Computed values

When interstitial F at a high-Σ asymmetric grain boundary in bcc Mo (Σ75, (3 -4 0)/(2 -11 10), 52.2°) (stability rank 117 (of 129 sites, from the most stable down) by ML interatomic potential, 0.67 solute atoms per nm² of area) is calculated with PBEsol (remark: not checked against measurements), the ΔE_seg (reference: solute at its most stable site in bulk Mo, negative = favourable) is -0.21 eV.